First-principles data

When N on O's site near the interface of amorphous HfO2 on amorphous SiO2 (1.3 Å into the amorphous HfO2 from interface 1, at a site bonded to 3 Hf) is calculated with r²SCAN (remark: one site in one model; a metastable level in HSE06; a nearby site is lower; a lower state of another sort isn't counted; includes a wider rearrangement of the stack; not converged with the cell's size; an unsure charge correction; the same calculation in HSE06 missed its lab check), the +5/+4 trap level above the valence band edge of amorphous HfO₂ is 1.24 eV and the +4/+3 trap level above the valence band edge of amorphous HfO₂ is 0.73 eV. When interstitial O near the interface of amorphous HfO2 on amorphous Al2O3 (3.1 Å into the amorphous HfO2 from interface 1, bonded to 2 Hf + 1 O at charge +2, bonded to 3 Hf at charge -2) is calculated with HSE (remark: one site in one model; a metastable level; the glass itself may hold the carrier; includes a wider rearrangement of the stack; the defect moves or rebonds away from this site; not converged with the cell's size; this method missed its lab check), the +1/0 trap level above the valence band edge of amorphous HfO₂ is 0.55 eV, the (+1/0) charge transition level below the CBM of amorphous HfO₂ is 5.00 eV, the +1/0 trap level above the valence band edge of amorphous Al₂O₃ is 0.72 eV and the (+1/0) charge transition level below the CBM of amorphous Al₂O₃ is 4.72 eV.